First-principles data

| formula | space group | functional | result |
|---|---|---|---|
| tetragonal WMo2O6 | No. 136 | Boltzmann equation in r2SCAN+U | relative contribution of phonon coherences to the lattice thermal conductivity at 300 K (BTE, r2SCAN+U) 1.43 %; average frequency-normalised phonon broadening at 300 K at the r2SCAN+U level 0.8 % |
| (01-18)-oriented rhombohedral Ti3C2 surface | No. 166 | r2SCAN | surface formation energy 1.99 J/m2 |
| triclinic CaHf15O31 | No. 1 | HSE06 | computed bandgap energy 4.90 eV |
| Nb3SiC | Cmcm | r2SCAN+rVV10 | computed bandgap energy 0.00 eV |